Task: estimate the HSE06+rVV10 on r²SCAN+rVV10 geometries result for one Rh atom on free-standing pristine monolayer 1T-PtS2 (where it lands, in a periodic sheet of 48 atoms).
Answer: HOMO energy referenced to vacuum at the atom-bearing face -5.33 eV and E_LUMO vs. vacuum level on the side with the atom -4.46 eV

Q: What does r²SCAN+rVV10 give for free-standing pristine monolayer 1H-WSe2, at 2% biaxial tension?
A: The E_HOMO − E_vac is -5.44 eV and the LUMO energy relative to the vacuum level is -3.98 eV.

Q: What does r²SCAN+rVV10 give for one Ru atom on free-standing monolayer h-BN with a six-atom hole (one ring) (adatom at its adsorption site, supercell with 66 sheet atoms)?
A: The HOMO energy referenced to vacuum at the atom-bearing face is -4.98 eV and the E_LUMO vs. vacuum level on the side with the atom is -3.80 eV.

Task: estimate the r²SCAN+rVV10 result for Pb single atom + V_S(top) in free-standing 1H-WS2 monolayer (as adsorbed, incident from above, supercell with 80 atoms in the sheet).
Answer: HOMO energy referenced to vacuum at the atom-bearing face -5.21 eV and E_LUMO vs. vacuum level on the side with the atom -4.61 eV

Q: What does r²SCAN+rVV10 give for isolated Ga atom on free-standing monolayer 1H-MoS2 containing a tilt grain boundary of misorientation angle 21.8° made of 5- and 7-membered rings with Mo-Mo homoelemental bonds (adatom at its adsorption site, supercell with 120 sheet atoms) (remark: the cell has a second, opposite boundary; the spin state depends on the k-mesh)?
A: The HOMO energy referenced to vacuum at the atom-bearing face is -5.47 eV and the E_LUMO vs. vacuum level on the side with the atom is -5.37 eV.

Task: estimate the r²SCAN+rVV10 result for Au adatom on freestanding pristine 1H-WSe2 monolayer, biaxially stretched by 2% (adatom at its adsorption site, supercell with 81 sheet atoms).
Answer: HOMO energy referenced to vacuum at the atom-bearing face -5.05 eV and E_LUMO vs. vacuum level on the side with the atom -4.49 eV

Q: What does r²SCAN+rVV10 give for one Mn atom on free-standing pristine monolayer GaSe (where it lands, in a periodic sheet of 64 atoms)?
A: The HOMO energy referenced to vacuum at the atom-bearing face is -4.96 eV and the E_LUMO vs. vacuum level on the side with the atom is -4.19 eV.

Task: estimate the r²SCAN+rVV10 result for h-BN monolayer, free-standing, with a 21.8° tilt grain boundary of 5- and 7-membered rings with like-atom B-B bonds, and one Sr atom (as adsorbed, incident from above, supercell with 96 atoms in the sheet) (remark: the cell has a second, opposite boundary).
Answer: HOMO energy referenced to vacuum at the atom-bearing face -3.05 eV and E_LUMO vs. vacuum level on the side with the atom -2.10 eV